Simulation summary

According to r²SCAN, Ba3In3Al (C2/m) has a per-atom electron population of the occupied Al(3p) states of 2.5 and an Al 3p-band center vs. EF (occupied states) of -2.23 eV.
At the r²SCAN level, NiTeSe2 (R-3m) shows a Vzz(Ni) of 0.98 ×10²¹ V/m², a Ni quadrupolar asymmetry parameter ηQ of 0.00, an absolute value of eQV_zz/h at the nickel nucleus of 3.84 MHz, a max. NQR freq. (Ni) of 1.92 MHz, a Vzz(Te) of 45.0 ×10²¹ V/m² and a Te quadrupolar asymmetry parameter ηQ of 0.00.